[r2SCAN meta-GGA] MgAg6Al3 (P21/m), (001) surface: surface energy = 0.88 J/m²
[r²SCAN+U] NiMgO₂(001) surface (P4/mmm): surface energy = 1.15 J/m²
[r²SCAN+rVV10] ZrAsS(011) surface (Immm): surface energy = 0.81 J/m²
[r2SCAN meta-GGA] GaZnNb₄C₂(0001) surface (P-6m2): surface energy = 1.84 J/m²